DFT results

formula  space group  case  theory  result
TaNbPd  P4/nmm  (100) surface, 4.9 Å film  r2SCAN+SOC  specific surface energy 2.61 J/m2
zirconium copper silicide (ZrCuSi2)  P4/nmm  neutral Zr vacancy defect, 32 atoms/cell  DFT (r2SCAN)  near-Fermi-level density of states (DOS, window half-width ≈ 0.4 eV) 0.366 states/eV per atom
Sc2S2BrI  -  neutral I vacancy in a sheet, 36-atom cell, from the pure elements  DFT (PBEsol)  energy of formation 2.38 eV
HfGeO4  I41/a  W substituting for Ge, 1 in 4  hybrid DFT (HSE06)  calculated max. energy gap near E_F 2.734 eV; calculated HOMO-LUMO gap 2.338 eV; net magnetic moment of the simulation cell (spin only) 2 Bohr magnetons; maximum local spin moment 1.002 Bohr magnetons
nickel copper oxide (NiCu2O4)  Fddd  Pd dopant on a Ni site, sublattice concentration 1/4  DFT (r2SCAN)  near-Fermi-level density of states (DOS, window half-width ≈ 0.4 eV) 0.333 states/eV per atom; spin polarisation in the vicinity of the Fermi level -58.96 %; net magnetic moment of the simulation cell (spin only) 7.997 Bohr magnetons; maximum local spin moment 1.758 Bohr magnetons
yttrium nickel antimonide (YNi4Sb2)  P42/mnm  -  r2SCAN+rVV10  average volume per atom 15.9 Å³/atom
B4 H16 Li1 Y1  P-42m  -  r2SCAN+D3(BJ)  a 6.094 Å
vanadium tantalum niobium carbide (VTa4NbC6)  P3m1  neutral Ta vacancy defect (site 1 of 4), 48 atoms/cell  DFT (r2SCAN)  average displacement of first-nearest-neighbor atoms away from the defect site 0.036 Å; max. displacement of host atoms 0.168 Å
FeCo3Ga2 intermetallic  P4/mmm  -  DFT (PBEsol)  near-Fermi-level density of states (DOS, window half-width ≈ 0.4 eV) 0.599 states/eV per atom; spin polarisation in the vicinity of the Fermi level -16.48 %; maximum local spin moment 2.763 Bohr magnetons; magnetocrystalline anisotropy energy (MAE, easy axis positive) 0.035 meV atom⁻¹; volumetric magnetocrystalline anisotropy K_mc (positive for easy axis, negative for easy plane) 0.499 MJ/m³; orbital contribution to the magnetic moment of the most magnetic element 0.050 Bohr magnetons
BaPbTi2O6  Amm2  neutral O vacancy (site 4 of 4), 30-atom cell, from the pure elements  DFT (PBEsol)  energy of formation 5.03 eV
ordered Ge0.5Si5.5C  R3m  P dopant on a C site (site 1 of 2), sublattice concentration 1/6  hybrid DFT (HSE06)  near-Fermi-level density of states (DOS, window half-width ≈ 0.4 eV) 0.086 states/eV per atom
(110) O1 Sr2 Te1 surface  Cmcm  12.2 Å thick film  DFT (r2SCAN)  electron affinity (EA) 2.31 eV